Computed values

1. perovskite SrTiO3, (110) film at -1% biaxial strain, space group Imm2, pseudocubic axes a ≤ b: r²SCAN+rVV10 (remark: this method missed its lab check; functionals disagree on whether it's polar; the cell is polar, so this may be a frozen ferroelectric's response; r2SCAN+rVV10 missed a lab check of how strain shifts anatase's soft mode; omits the quantum motion that keeps real SrTiO3 non-polar) soft-mode share of the ionic permittivity along a 0.22, soft-mode share of the ionic permittivity along b 0.22
2. monoclinic zirconium dioxide (No. 14), Cl–Sc defect pair (Cl_O–Sc_Zr), defect charge +2, O site with CN = 3, host d(O–Zr) = 2.05–2.16 Å: DFT-r2SCAN (remark: such values missed their lab check) initial-state O 1s binding-energy shift from the perfect crystal (one atom 1.9 Å from the defect's centre) 2.63 eV, initial-state O 1s binding-energy shift from the perfect crystal (one atom 2.3 Å from the defect's centre) 0.41 eV, initial-state O 1s binding-energy shift from the perfect crystal (one atom 2.4 Å from the defect's centre) 0.13 eV, initial-state O 1s binding-energy shift from the perfect crystal (one atom 2.8 Å from the defect's centre) 0.92 eV, initial-state O 1s binding-energy shift from the perfect crystal (one atom 2.9 Å from the defect's centre) 0.32 eV, initial-state O 1s binding-energy shift from the perfect crystal (one atom 3.0 Å from the defect's centre) 0.30 eV
3. the reaction MoO2(acac)2* → MoO(acac)2* + O* on Mo(321), acac: acetylacetonate: harmonic transition-state theory on RPBE//rev-vdW-DF2 (remark: the barrier may be far too high, as the path may not begin at the reactant's lowest pose) log10 of the forward rate constant in s⁻¹ (200 °C) 7.9, log10 of the forward rate constant in s⁻¹ (300 °C) 9.0, log10 of the forward rate constant in s⁻¹ (400 °C) 9.7, log10 of the backward rate constant in s⁻¹ (300 °C, per site at unit coverages) 3.0
4. zirconium orthosilicate (No. 141), Al–H defect pair (Al_Si–H_i), defect charge -1, electron spin 1/2, point symmetry ~C1: DD-PBE0 on HSE06 geometries (remark: this charge is never the stable one) net spin on all the Al atoms 0.00 electrons, net spin on all the H atoms 0.02 electrons, net spin on all the O atoms 0.21 electrons, net spin on all the Si atoms 0.02 electrons, net spin on all the Zr atoms 0.75 electrons